Computed values

crystal & symmetry & method & net moment [μB per atom] \\
\hline
ZrHgGa & Cmmm, No. 65 & r2SCAN & 0.0 \\
Sr2NiIrO5 & P4/mmm & r2SCAN & 0.3 \\
CdPdCl$_{4}$ & P-42c, No. 112 & r2SCAN & 0.0 \\
RbOs2O6 & Fd-3m & r2SCAN+rVV10 & 0.0 \\